* Cd2GaSi2As5 [C2]: hybrid DFT (HSE06) calculated electronic band gap 1.28 eV
* NiHPO₄·4H₂O [P1, triclinic]: DFT (PBEsol) E_f -1.24 eV/atom
* Na4Bi2HgO8 [P-1]: DFT (r2SCAN) mass per unit volume 6.42 g/cm³, atomization energy per atom 3.40 eV/atom
* Sc₃Al [P6₃/mmc, hexagonal]: DFT (PBE) E_f -0.27 eV/atom